First-principles data

Compound	Space group	System	Theory	Remark	Result
CH₃C(N)NCHO* → CH₃C(N)NCO* + H* on Cu(111)	-	-	r2SCAN+rVV10//rev-vdW-DF2	the same calculation in rev-vdW-DF2 missed its lab check	activation energy from the adsorbed reactant 1.23 eV
amorphous In-Ga-Zn-O (In:Ga:Zn = 10:1:1)	-	In atom (bonded to 5 O; 3.60 Å from the defect) at an O vacancy (charge 0; the missing O was bonded to 3 In; nearest metals In at 1.4 Å, In at 2.1 Å, In at 2.2 Å, In at 3.2 Å and In at 3.6 Å)	r2SCAN	not checked against measurements; a learned potential made the glass; with the core hole its sign may differ	In 1s BE shift (initial state only) vs. mean In BE of the defect-free film 0.17 eV; initial-state ΔBE(In 1s) vs. the same atom without the defect 0.09 eV
low-density a-InGaZnO₄ (ρ = 5.53 g/cm³)	-	Zn atom (bonded to 4 O; 3.85 Å from the defect) at an O vacancy (charge +2; the missing O was bonded to 2 In and 1 Ga; nearest metals In at 2.1 Å, In at 2.5 Å, Ga at 2.6 Å, Ga at 3.2 Å and Zn at 3.6 Å)	r2SCAN	not checked against measurements; a learned potential made the glass; includes a lasting rearrangement of the glass; without the cell's charged background, about 0.2 eV higher per unit of positive charge; with the core hole its sign may differ	Zn 1s BE shift (initial state only) vs. mean Zn BE of the defect-free film 0.01 eV; initial-state ΔBE(Zn 1s) vs. the same atom without the defect -0.16 eV
gas-phase reaction NbI5 + H2O → NbI4(OH) + HI	-	-	transition-state theory on CCSD(T)//PBE0-D3(BJ)	not checked against measurements; the barrier from the reactants' complex may be much higher	log10 of the effective first-order rate constant in s⁻¹ for 100 Pa of coreactant at 200 °C -1.0; log10 of the effective first-order rate constant in s⁻¹ for 100 Pa of coreactant at 300 °C -0.3; log10 of the effective first-order rate constant in s⁻¹ for 100 Pa of coreactant at 400 °C 0.1
amorphous In-Ga-Zn oxide (In:Ga:Zn = 2:2:1)	-	In atom (with a share of the trapped electrons; neighbours O at 2.11, 2.16 and 2.34 Å; nearest metal Ga at 2.65 Å; 2.75 Å from the defect) at interstitial H (charge -1; as a hydroxyl; nearest metals Ga at 2.3 Å, In at 2.5 Å, In at 2.7 Å, In at 2.9 Å and Zn at 3.2 Å)	r2SCAN	a learned potential made the glass; metals trap two of the electrons, and in HSE06 such forms are almost never as stable as charge +1	change in s-orbital occupation in the atomic sphere relative to the same atom in the defect-free structure 0.14
GaN (wurtzite, P6_3mc)	-	stress-free, single domain	HSE06	not checked against measurements	d33 2.6 pm/V; d31 -1.3 pm/V; d15 -2.9 pm/V; effective piezoelectric coefficient d33,f of a clamped film along c 1.92 pm/V
amorphous TiO2 with 4.1 OH per nm²	-	reaction C5H13O3Si* + H* → C5H14O3Si at a full inhibitor layer of trimethoxy(propyl)silane (bound by Si(nPr)(OMe)3 + H* → SiC5H13O2* + CH4O; 2.0 per nm²), 1.46 nm² cell	transition-state theory on ωB97M-V//r2SCAN+rVV10	r2SCAN+rVV10 missed its lab check on layers' densities and losses; one patch of a glass that a learned potential made; the loss may only thin the layer; with estimated vibrations	log10(net TOF / s⁻¹) at 150 °C, without competing reactions -13.2; log10(net TOF / s⁻¹) at 250 °C, without competing reactions -6.8; log10(net TOF / s⁻¹) at 350 °C, without competing reactions -2.5; log10(net TOF / s⁻¹) at 450 °C, without competing reactions 0.5
ZnTe	F4̄3m	aluminum on a zinc site at a coherent twin boundary (CTB) on (111), rotation twin, q = +1	HSE06 on r2SCAN geometries	not checked against measurements	dopant segregation energy at the site closest to the fault plane, taken from the side of the polar fault with the lower dopant energy, negative values meaning segregation is favored 0.002 eV; dopant segregation energy at the most favorable site near the fault, taken from the side of the polar fault with the lower dopant energy, negative values meaning segregation is favored -0.002 eV
amorphous Al2O3 on bixbyite In2O3(001)	-	In atom (bonded to 5 O at 2.08 to 2.25 Å; 2.5 Å from the defect's centre; 0.7 Å into the bixbyite In2O3 from the interface) at an O vacancy with added 2 F (charge 0; 0.8 Å into the amorphous Al2O3 from the interface) in a stack	PBEsol ΔSCF on HSE06 geometries	atoms' shifts narrowly missed their lab check; one small model of the interface; includes a wider rearrangement of the stack	core-level In 3d binding-energy shift (relative to the mean line inside the bixbyite In2O3 without the defect) 0.46 eV; initial-state part of the In 3d shift (relative to the mean line inside the bixbyite In2O3 without the defect) 0.35 eV; final-state (screening) part of the In 3d shift (relative to the mean line inside the bixbyite In2O3 without the defect) 0.11 eV
gaseous [Ti(NHMe)4]2	-	-	PBE0-D3(BJ)	-	shortest center-to-ligand Ti-N distance 1.914 Å; longest titanium-nitrogen distance from centre to ligand 2.463 Å; IAO charge on the central Ti 1.35 e; Bader charge of the central Ti atom 2.17 e; distance between the two central atoms 2.947 Å
bilayer of α-In2Se3 (fourfold side down) on α-In2Se3 (fourfold side up) in AcBbA AbBcA stacking	-	at 4 GPa vertical pressure, sites listed from the bottom up, capitals for anions	LDA	not checked against measurements; a layer's own planes slip at some shifts, so it may keep its form only by symmetry	energy (enthalpy) relative to AcBbA BcCaB stacking 359.60 meV per unit cell; distance from the top atomic plane of the lower layer to the bottom atomic plane of the upper layer 3.282 Å
ligand-loss step Ni(cyclo[C(CHCH₃)CHCHCHCH])(ad) → cyclo[C(CHCH₃)CHCHCHCH](ad) + Ni(ad) on the Al/Ni-terminated (110) facet of NiAl	-	-	harmonic transition-state theory on optB88-vdW//rev-vdW-DF2	the same calculation in rev-vdW-DF2 missed its lab check on barriers; DFT didn't follow the whole path	log10 of the forward rate constant in s⁻¹ at 200 °C -1.8; log10 of the forward rate constant in s⁻¹ at 300 °C 0.8; log10 of the forward rate constant in s⁻¹ at 400 °C 2.6; base-10 logarithm of the per-site reverse rate constant in s⁻¹ at 300 °C and unit coverages 10.0
a-SiO₂ surface at a coverage of 4.1 OH/nm²	-	band of the O-H stretch of hydrogen-bonded OH bonded to Si (the 3rd highest in wavenumber of 3 such; one mode per cell) at the reacting site before the step O-H* + SiMe3Cl → O-SiMe3* + HCl, cell covering 1.5 square nanometres	r2SCAN+rVV10	not checked against measurements; one small patch, and a learned potential made the glass	out-of-plane IR intensity per cell 31 km/mol
monoclinic HfO₂	-	Fᵢ center, overall spin moment 2 μB when the defect charge is +1, 1 μB when it is 0, metastable arrangement when it is +1	DD-r2SCAN + one-dimensional multiphonon theory with HSE06 coupling	the same atoms are lower as another defect; the host also self-traps holes; from an extrapolated curve; near or past the s-wave limit, so it only shows fast capture; such values missed their lab check badly, and real capture can be far faster	hole-capture cross section of the 0 charge state at room temperature, direct multiphonon process 3.8e-14 cm²
dissociation of SiBrCl₃* into SiBrCl₂* and Cl* on the Si-terminated TiSi(210) surface (lattice parameters b < c < a)	-	-	harmonic transition-state theory on RPBE//rev-vdW-DF2	-	base-10 logarithm of the per-site reverse rate constant in s⁻¹ at 300 °C and unit coverages -4.2; log₁₀ of the surface reaction probability per collision from the gas phase at 300 °C -11.0
Zr_W with adjacent adsorbed H in monolayer 2H-WS₂ without substrate	-	-	HSE06	-	stable defect charge q (E_F = midgap) -1 e; most positive stable charge state 0.00 e; minimum stable charge state -1 e
Rh on W's site in amorphous WN	-	mean over sites	PBEsol on r2SCAN geometries	not checked against measurements; a learned potential made the glass; some hops end in hardly any well; some hops differ from the host atom's; sites were chosen for an easy hop of the host's atom	ΔE_a vs W self-diffusion, vacancy hop (barrier difference − binding) -0.31 eV
amorphous ternary oxide containing gallium and zinc in a mole ratio of 1 to 1	-	O atom (bonded to 1 Ga and 2 Zn; 2.81 Å from the defect) at an O vacancy holding one H (charge +1; as H on metal; the missing O was bonded to 3 Ga; nearest metals Ga at 1.7 Å, Ga at 2.0 Å, Ga at 2.7 Å, Zn at 3.2 Å and Zn at 3.2 Å)	HSE06 on r2SCAN geometries	such values missed their lab check; a learned potential made the glass; the sign means little, as η is near 1	nuclear quadrupole coupling constant C_Q of ¹⁷O 4.81 MHz
a-Si₃N₄ surface bearing 4.3 NH₂ groups and 4.3 NH groups per nm²	-	reaction N-H* + HfCl4 → N-HfCl3* + HCl at a full inhibitor layer of benzotriazole (bound by benzotriazole + NH2* → C6H4N3* + NH3; 3.4 per nm²), less one molecule per cell,, 10 Pa gas pressure, 1.16 nm² cell	transition-state theory on optB88-vdW//r2SCAN+rVV10	not checked against measurements; from a constrained structure, not a true saddle; its edge-sharing tetrahedra may be unusually reactive; one patch of a glass that a learned potential made; the slab has a lower form; with estimated vibrations	log10(net TOF / s⁻¹) at 150 °C, without competing reactions -2.3; log10(net TOF / s⁻¹) at 250 °C, without competing reactions -0.2; log10(net TOF / s⁻¹) at 350 °C, without competing reactions -0.2
ordered Hf₀.₅Zr₀.₅O₂	Pc	Al_Zr–V_O pair, polar orthorhombic phase, Hf and Zr in alternate (001) planes, charge +2, spin 1/2, on the O site with 2 Hf and 2 Zr at a mean 2.19 Å, about C1 symmetry, nucleus: Zr with 7 O at 2.04 to 2.29 Å, 3.69 Å from the atom with the most spin	PBEsol on HSE06 geometries	-	quadrupolar coupling constant of ⁹¹Zr -20.0 MHz; Voronoi spin population of the atom 0.000 electrons
Zn and Ta co-doped wurtzite GaN (33.3% and 16.7% of cation sites, respectively)	-	σ = 0, monodomain, single SQS configuration, Ga₂₄Zn₁₆Ta₈N₄₈	PBEsol	not checked against measurements	stiffness coefficient C11 267 GPa; stiffness coefficient C12 124 GPa; stiffness coefficient C13 102 GPa; stiffness coefficient C33 239 GPa; stiffness coefficient C44 64 GPa
Mo(110), with half a layer of O in threefold hollows (2×1)	-	Al atom (bonded to 2 C and Cl, and to O of the surface) of intact adsorbed AlMe2Cl, coverage 0.89 per nm²	r2SCAN+rVV10	at best metastable, as a reacted form is lower	d_Al-C 1.94 Å; d_Al-Cl 2.43 Å; Al–O(surf) bond length 1.83 Å; height relative to the topmost heavy atom of the surface before adsorption 1.9 Å
amorphous In-Ga-Zn-O (In:Ga:Zn = 1:3:6)	-	O atom (neighbours Ga at 1.86 Å (which has 3 O), Zn at 1.95 Å (4 O), Zn at 1.99 Å (4 O), Zn at 2.20 Å (5 O); 2.77 Å from the defect) at an O vacancy (charge +1; the missing O was bonded to 1 Ga and 2 Zn; nearest metals Ga at 1.6 Å, Zn at 1.7 Å, Zn at 2.6 Å, Ga at 3.0 Å and Zn at 3.7 Å)	LAK on r2SCAN geometries	not checked against measurements; a learned potential made the glass; this form is never the stable one in HSE06	Fermi contact coupling A_iso of ¹⁷O -37.9 MHz; ¹⁷O HFC tensor principal value of least magnitude -24.8 MHz; intermediate-magnitude ¹⁷O A-tensor principal component -25.1 MHz; principal ¹⁷O hyperfine coupling constant of largest magnitude -63.9 MHz
Cu substituting for Al at the (112)[1-10] symmetric tilt grain boundary in θ-CuAl2	-	substituting for Al 0.9 Å from the boundary plane, one antisite atom per 0.83 nm²	r2SCAN	not checked against measurements	E_seg vs. substitutional solute in bulk CuAl₂ (E_seg < 0: segregation favored) -0.50 eV
bare (100)-oriented TiN surface	-	ordered monolayer of the amine C8H19N (R-NH2 → RNH2*, R = octyl), 1-molecule cell, 3.74 molecules/nm²	optB88-vdW on rev-vdW-DF2 geometries	this kind of calculation missed its lab check; such changes were mostly too negative; noisy by about 0.05 eV	work function shift ΔΦ on coating -1.58 eV
wet-etch step in which aqueous OH⁻ breaks the Si-Sn bond of the SiGeSn cluster model SiH₃-SnH₃	-	plus 3 explicit H2O, etchant conc. 1 M, proceeding associatively	PBE0-D3(BJ)/SMD//B3LYP-D4	this method missed its lab check	ΔG_RC relative to isolated reactants (T = 25 °C) 33.0 kJ/mol; activation free energy from the separated reactants to the first transition state (Si–O bond formation) at 25 °C 55.2 kJ/mol; Gibbs energy change from the separated reactants to the first intermediate (adduct) at 25 °C 41.2 kJ/mol; Gibbs energy at 25 °C of the second transition state, where the silicon–tin bond breaks, referenced to infinitely separated reactants 44.7 kJ/mol; relative Gibbs energy ΔG of INT2 (bond cleaved, incoming group bound to the central atom, 25 °C, separated reactants as zero) -20.4 kJ/mol; Gibbs energy ΔG of transition state 3 (hydrogen transfer step) with respect to infinitely separated reactants at 25 °C 11.7 kJ/mol
cubic diamond (C)	-	K_C center	DD-RSH-CAM	-	E_ZPL (electron capture, initial charge +1) 3.26 eV; Franck–Condon relaxation energy on electron trapping by the +1 charge state 0.23 eV; mean energy of the phonons coupled to electron capture by a center of charge +1 99 meV; lower bound on the Huang–Rhys factor S for electron capture in charge state +1 2.3; classical barrier for electron capture by multiphonon emission at a center of charge +1 10.02 eV; vertical emission energy for radiative electron capture by the +1 state 3.03 eV
Si(100)-(2×1), with one H on each dimer atom	-	band of the bend of SiH bonded to three Si (4 modes per cell) at the reacting site before the step Si-H* + SiMe3Cl → Si-SiMe3* + HCl, 1.2 nm² cell	r2SCAN+rVV10	-	mean harmonic wavenumber weighted by IR intensity 619 cm-1; harmonic wavenumber ν̃ of the deuterated analogue (D instead of H) 458 cm-1
Pd₁₃Ga₅	C2/m	r²SCAN geometry, b < c < a setting	HSE06 + Boltzmann transport with a constant mean free path	not checked against measurements	transverse orbital magnetoresistance Δρ/ρ at Bλ = 100 T nm (averaged over three axes) 4.0 %; transverse orbital magnetoresistance Δρ/ρ at Bλ = 1000 T nm (averaged over three axes) 80 %; longitudinal orbital MR ratio [ρ(B) − ρ(0)]/ρ(0) at Bℓ = 100 T nm, three-axis mean 2.1 %; longitudinal orbital MR ratio [ρ(B) − ρ(0)]/ρ(0) at Bℓ = 1000 T nm, three-axis mean 32 %
2H-MoS2	P63/mmc	O on S's site next to interstitial H, 2H polytype, at the measured lattice, charge +1, atom: S with 3 Mo at 2.39 to 2.41 Å, 4.2 Å from the defect	HSE06 ΔSCF on r2SCAN geometries	such values missed their lab check, which had only other elements	S 2p BE shift vs. pristine crystal 0.44 eV
cubic Y₂O₃	Ia3̄	Sn_Y center, charge q = +1, host site Y (CN 6, d(Y–O) = 2.28 Å)	r2SCAN	such values missed their lab check	mean initial-state O 1s binding energy shift of 6 atoms at 2.1 Å from the defect centre, relative to the pristine crystal 0.67 eV
elementary step CH₂NH₂* → CHNH₂* + H* at the Al/Ir-terminated (110) surface of IrAl	-	-	r2SCAN+rVV10//rev-vdW-DF2	not checked against measurements	reaction energy with each species adsorbed separately -0.38 eV